[r²SCAN] Pb3Te2Br2 [C2/m]: shortest distance from Pb to its first shell of neighbours = 3.047 Å, longest distance from Pb to its first shell of neighbours = 3.341 Å
[r²SCAN] PbGe2Si5 [#25], +2.4% axial strain along [001] at fixed cross-section (remark: doubtful: the k-mesh, or the interpolation on it, may be too coarse): shortest distance from Pb to its first shell of neighbours = 2.629 Å
[r²SCAN] HgSn4PbSe6 [#10]: shortest distance from Pb to its first shell of neighbours = 3.036 Å, longest distance from Pb to its first shell of neighbours = 3.061 Å
[r2SCAN+rVV10] In2PbCl2Br2 [C2/m]: shortest distance from Pb to its first shell of neighbours = 2.893 Å, longest distance from Pb to its first shell of neighbours = 3.009 Å